Computed values

| Crystal | Space group | Case | Functional | Remark | Result |
|---|---|---|---|---|---|
| cubic In3GaP4 | P-43m | substitutional Mg impurity at the In site | a hydrogen-like model (on r2SCAN's band mass) | a hydrogen-like estimate | acceptor level above the VBM 0.05 eV; depth of the defect's deepest level from the nearer band edge 0.05 eV |
| α-tellurium dioxide | - | substitutional Zn impurity at the Te site | r2SCAN, against HSE06's band edges | - | acceptor level above the VBM 1.10 eV; depth of the defect's deepest level from the nearer band edge 1.10 eV; defect-related photoluminescence (PL) peak energy 2.09 eV; classical capture barrier 1.02 eV |
| Cu2ZnSiTe2Se2 | C2 | Sc on Si's site | a hydrogen-like model (on r2SCAN's band mass) | a hydrogen-like estimate | acceptor level above the VBM 0.05 eV; depth of the defect's deepest level from the nearer band edge 0.05 eV |
| hexagonal W3MoSe8 | P-6m2 | substitutional vanadium impurity at the W site | r2SCAN+rVV10, against HSE06's band edges | - | acceptor level above the VBM 0.31 eV; depth of the defect's deepest level from the nearer band edge 0.31 eV; defect-related photoluminescence (PL) peak energy 1.10 eV; classical capture barrier 30.52 eV |